Computed values

Ti6RuAlC4 (space group P-6m2) by PET-MAD-S 1.6 (machine-learned potential) → frequency of the lowest Γ-point optical mode (negative values denote imaginary frequencies) 61.88 cm⁻¹
ordered Sr₀.₅Ca₀.₅S₂ (space group P2/c, #13) by optB88-vdW → E_form -1.61 eV/atom